Computed values

With AM05, we obtain for Ca5Zn3 (space group #69) a mean density of states in a window of roughly ±0.4 eV centred on EF of 0.901 states/eV per atom.

Calculations on a 2D sheet of Ta2Mo3S10 (space group #8) (thickness 1 layer) with rVV10 yield a ΔHf of -0.9 eV atom⁻¹.